[r2SCAN+U] monoclinic Tl₂VF₆ (C2/m): average volume per atom = 15.9 Å3/atom